According to DFT (PBEsol), SrZrSO6 (P312) has a ΔHf of -2.3 eV per atom.
According to rSCAN, tetragonal ZnNa2SiS4 (I-4, #82) (remark: doubtful: it includes the strain energy of another functional's geometry) has a ΔHf of -1.1 eV per atom.